First-principles data

HSE predicts that the Eu-Ag-In compound EuAg4In8 [C2/m, No. 12] has a density of states within about 0.4 eV of the Fermi level of 0.280 states/eV per atom, a spin polarisation near the Fermi level of 0.45 % and a largest spin moment on one atom of 7.018 μB.
r²SCAN gives Au on the Zn site in La-Pt-Zn compound La2Pt3Zn2 [P21/m, No. 11] (sublattice concentration 1/8) a lattice constant a of 4.147 Å, a lattice constant b of 7.476 Å, a lattice constant c of 9.776 Å, a mean distance from the doped site to its 10 nearest neighbours of 2.983 Å and a change in volume per atom of 0.761 %.
HSE gives Ba3LiZn2Cd3Ga6 [C2, No. 5] a density of states within about 0.4 eV of the Fermi level of 0.418 states/eV per atom.
r2SCAN+D3(BJ) predicts that K on the Rb site in RbNbOBr4 [C2, No. 5] (sublattice concentration 1/4) has a substitution energy of 0.07 eV.
GGA-PBEsol predicts that Sr substituting for Pa in PaP2 [P4/nmm] (1 in 8) (remark: doubtful) has a substitution energy of 1.51 eV.
revTPSS predicts that Nb4Co4SiGe3 [P-43m, No. 215] has a volume of 14.8 Å³ per atom.
r²SCAN predicts that the (100) surface of NiSnSb [Pmn21] (10.3 Å film) has a mean distance to the nearest neighbour of 2.492 Å, a distance between the film's outermost nuclei of 8.958 Å and a shortest distance between two atoms of 2.425 Å.
HSE gives GaAlNAs [Pmn21, No. 31] a theoretical band gap of 0.00 eV.